With r²SCAN, we obtain for Li7N2Br [Cmmm] a nearest neighbours (Li–N) of 1.92 Å and a nearest neighbours (Li–Br) of 2.83 Å. With r²SCAN, we obtain for Ag4RhF7 [C2/m] a nearest neighbours (Rh–F) of 1.97 Å and a nearest neighbours (Ag–F) of 2.24 Å. With r²SCAN, we obtain for Rb3Ag(PO4)2 [P-1] a nearest neighbours (P–O) of 1.51 Å, a nearest neighbours (Ag–O) of 2.01 Å and a nearest neighbours (Rb–O) of 2.78 Å. With r2SCAN+U+rVV10, we obtain for AgCrF6 [P-1] a nearest neighbours (Cr–F) of 1.78 Å and a nearest neighbours (Ag–F) of 2.09 Å. With r²SCAN, we obtain for URh5Zn2 [I4/mmm] a nearest neighbours (Rh–Zn) of 2.60 Å, a nearest neighbours (Rh–Rh) of 2.77 Å and a nearest neighbours (U–Rh) of 2.77 Å. Calculations on C22H26Cd2N8O18 [P-1] with r2SCAN+rVV10 yield a nearest neighbours (Cd–O) of 2.29 Å. With r²SCAN, we obtain for La2Mg15Zn2 [R-3m] a nearest neighbours (Zn–Zn) of 2.79 Å, a nearest neighbours (Mg–Mg) of 2.94 Å and a nearest neighbours (La–Zn) of 3.52 Å. Calculations on Sc2ZrAl [P4/mmm] with r²SCAN yield a nearest neighbours (Sc–Al) of 2.96 Å and a nearest neighbours (Sc–Zr) of 3.20 Å.